We ran r²SCAN on monoclinic KBa₂RuNb₂O₉ (P2/m, No. 10) and found that its energy above competing phases is 24 meV/atom and its states at Fermi level is 0.10 per eV per atom.
We ran r²SCAN+rVV10 on trigonal SrMn₂P₂ (P3̄m1, No. 164) and found that its energy above competing phases is 24 meV/atom.